Simulation summary

Within r2SCAN+SOC, a neutral Pd vacancy (next to 8 Pd and 4 Sr) in SrTiPd6 [P4/mmm] (32-atom cell) is found to have a D(E) averaged from about 0.4 eV below to about 0.4 eV above EF of 0.532 states/eV per atom.
Within r2SCAN, 4Hb-TaS2 is found to have a D(E) averaged from about 0.4 eV below to about 0.4 eV above EF of 0.505 states/eV per atom.
Within r2SCAN, the F_O defect (6-fold site) in Na2MgIrO4 [P2/m] (1 in every 16 substituted) is found to have a D(E) averaged from about 0.4 eV below to about 0.4 eV above EF of 0.291 states/eV per atom, a spin polarization around the Fermi energy of -58.44 %, a net spin magnetic moment per cell of 2.994 μ_B and a maximum local spin moment of 0.497 μ_B.
TaRu3 [P63/mmc] was studied in rVV10, where its D(E) averaged from about 0.4 eV below to about 0.4 eV above EF equals 1.196 states/eV per atom.
The Rh_Ti (q = 0) defect in Ti3Rh2In3 [P-62m] (24-atom supercell) was studied in r2SCAN+SOC, where its D(E) averaged from about 0.4 eV below to about 0.4 eV above EF equals 0.647 states/eV per atom.
Within r2SCAN, a neutral O vacancy (site 4 of 4) in Ag3As2O8 [P-1] (26-atom cell) is found to have a D(E) averaged from about 0.4 eV below to about 0.4 eV above EF of 0.292 states/eV per atom.
Y6Pd3In22Sn2 [P2] (pair in the middle configuration) was studied in r2SCAN+SOC, where its D(E) averaged from about 0.4 eV below to about 0.4 eV above EF equals 0.371 states/eV per atom.
Within r2SCAN+rVV10, the Fe_Pt defect (site 1 of 2) in VPt3S8 [P-3m1] (1 in every 9 substituted) (remark: doubtful: the run may have ended in a false, metastable or unconverged electronic or spin state) is found to have a D(E) averaged from about 0.4 eV below to about 0.4 eV above EF of 0.347 states/eV per atom, a spin polarization around the Fermi energy of 33.44 %, a net spin magnetic moment per cell of 5.062 μ_B and a maximum local spin moment of 1.745 μ_B.
Within r2SCAN, the C_i (q = 0) defect in CaMg8Y3 [P3m1] (36-atom supercell) is found to have a D(E) averaged from about 0.4 eV below to about 0.4 eV above EF of 0.773 states/eV per atom.
Within HISS, the Ca_Al (q = 0) defect (site 2 of 3) in Ca2YAl9 [R-3m] (48-atom supercell) is found to have a D(E) averaged from about 0.4 eV below to about 0.4 eV above EF of 0.336 states/eV per atom.
Within r2SCAN+SOC, the V_W (q = 0) defect (next to 3 Mo, 4 Ta and 7 W) in Ta2W4Mo [R-3m] (28-atom supercell) is found to have a D(E) averaged from about 0.4 eV below to about 0.4 eV above EF of 0.510 states/eV per atom.
Within r2SCAN, the Sb_Si defect (site 2 of 3) in MoNi2Si3 [R3m] (1 in every 12 substituted) is found to have a D(E) averaged from about 0.4 eV below to about 0.4 eV above EF of 0.479 states/eV per atom.
The v_W (q = 0) defect (site 3 of 3) in VWN2 [P3m1] (48-atom supercell) was studied in PBEsol, where its D(E) averaged from about 0.4 eV below to about 0.4 eV above EF equals 0.356 states/eV per atom.
Within GFN1-xTB (tight binding), the As_P (q = 0) defect in AlB3PAs3 [Pm] (32-atom supercell) is found to have a D(E) averaged from about 0.4 eV below to about 0.4 eV above EF of 0.011 states/eV per atom.
The Co_Zr (q = 0) defect in Zr4Co7Ge6 [Im-3m] (34-atom supercell) was studied in r2SCAN, where its D(E) averaged from about 0.4 eV below to about 0.4 eV above EF equals 0.511 states/eV per atom, its spin polarization around the Fermi energy equals 8.58 % and its maximum local spin moment equals 1.807 μ_B.
Within r2SCAN, Ba2SrRuO6 [R-3] (remark: not the ground state) is found to have a D(E) averaged from about 0.4 eV below to about 0.4 eV above EF of 0.350 states/eV per atom, a spin polarization around the Fermi energy of 98.51 % and a maximum local spin moment of 1.222 μ_B.